Within PBEsol+DMFT, CuSr2P2O8 in C2/m, #12 (remark: not the ground state) is found to have a maximum long-time d-shell magnetic moment in the paramagnetic phase of 0.853 μ_B and a largest unscreened (instantaneous) d-shell local moment of 0.935 μ_B.
Zn_Co in Co4Zr3Ge4 in C2/m, #12 (1 out of 12) was studied in AM05, where its density of states within about 0.4 eV of the Fermi energy equals 0.684 states/eV per atom.
Within MACE-MPA-0 (machine-learned potential), neutral Va_Ti in ordered Hf0.5Ti0.5CuGe2 in P4mm, #99 (32 atoms per supercell, pure elements as reference) is found to have a defect formation enthalpy ΔHf of 2.41 eV.
Neutral Va_S (2-fold site) in HfTlS2F in P21/m, #11 (30 atoms per supercell, pure elements as reference) was studied in vdW-DF3-opt2 (remark: doubtful: it includes the strain energy of another functional's geometry), where its defect formation enthalpy ΔHf equals 3.99 eV.
Within HISS, Ni2Cu3FePd in P1, #1 is found to have a density of states within about 0.4 eV of the Fermi energy of 0.247 states/eV per atom, a spin polarization near the Fermi level of -16.64 % and a largest single-site spin moment (m_max) of 3.463 μ_B.
InNi3 in Pm-3m, #221 was studied in SevenNet-0 (machine-learned potential), where its volume per atom equals 13.0 Å3/atom.
Within r2SCAN+D3(BJ), Sb2SnTe5 in P1, #1 is found to have a conduction-band effective mass of 0.46 m_e.
Within optPBE-vdW, the (001) surface of Ag2SrTe2 in C2/c, #15 (10.1 Å thin film) is found to have an ionization potential of 4.94 eV.
Within r²SCAN, the (001) surface of Cd2Hg in I4/mmm, #139 (4.3 Å thin film) is found to have an average distance from each atom to its closest neighbor of 3.188 angstrom, a film thickness measured between the outermost atomic centers of 3.169 angstrom and a smallest interatomic separation of 3.169 angstrom.
A two-dimensional crystal of ReMoTaS6 in Cm, #8 (2 layers thick) was studied in r2SCAN+D3(BJ) (remark: doubtful), where its electron affinity (EA) equals 4.59 eV.
ZnSr2O2I2 in I4/mmm, #139 was studied in MACE-MPA-0+D3(BJ) (machine-learned potential), where its heat of formation equals -2.19 eV/atom.
Within HSE, TlAsTe2 in R3m, #160 is found to have a calculated largest energy gap near the Fermi level of 0.708 eV and a calculated gap between the highest occupied and lowest unoccupied levels of 0.708 eV. Experimentally, TlAsTe2 (amorphous) has an optical gap of 0.62 eV (300 K).
Within HSE, neutral Va_Sc (site 1 of 2) in Al2GaSc3N6 in P-3m1, #164 (48-atom simulation cell) (remark: doubtful: the moment doesn't fit the electron count, so bands are partly filled on this k-mesh) is found to have a calculated largest energy gap near the Fermi level of 1.420 eV, a calculated gap between the highest occupied and lowest unoccupied levels of 0.000 eV, a net magnetic moment of the simulation cell (spin only) of 2.5 μ_B and a largest single-site spin moment (m_max) of 0.312 μ_B.
Within r²SCAN, Ge substituting for Si (10-fold site) in Y5Si3 in Fmmm (1 in 12) (remark: doubtful) is found to have a c-axis length of 13.58 angstrom.
Within GGA-PBEsol, the (11-20) surface of HfZrN2 in P-6m2 (7.9 Å film) is found to have a calculated band gap of 0.00 eV.
Within HISS, a neutral Pt-on-Si antisite (next to 2 Pt and 1 Si) in La3Pt2Si4 in C2/m (27-atom cell) is found to have a density of states within about 0.4 eV of the Fermi energy of 0.403 states/eV per atom.
Within EAM (force field), Al5Co6Ta in Cmmm, #65 is found to have a volume per atom of 13.4 Å3/atom.
MnRa2F6 in P-3m1, #164 was studied in HSE, where its calculated largest energy gap near the Fermi level equals 5.274 eV, its calculated gap between the highest occupied and lowest unoccupied levels equals 5.274 eV and its largest single-site spin moment (m_max) equals 4.628 μ_B.
Within rMS-RPBEl, Al4ScAs3Se3 in Pmm2, #25 is found to have a heat of formation of -0.70 eV/atom.
Within GGA-PBEsol, the (110) surface of ZnCaBaAs2 in Cmc21, #36 (8.4 Å thin film) is found to have an ionization potential of 3.08 eV.
Within GGA-PBEsol, neutral Va_Ru in RuLi4H6 in R-3c, #167 (44 atoms per supercell, pure elements as reference) is found to have a defect formation enthalpy ΔHf of 5.97 eV.
ordered Sc0.5Al0.5N in P3m1, #156 was studied in GGA-PBEsol, where its volume per atom equals 12.2 Å3/atom.
Cu2SrSi2 in I4/mmm, #139 was studied in r2SCAN+D3(BJ)-ATM+SOC, where its density of states within about 0.2 eV of the Fermi energy equals 0.307 states/eV per atom.
The (110) surface of In4Au5Ni in C2/m, #12 (11.8 Å thin film) was studied in HISS, where its work function φ equals 4.33 eV.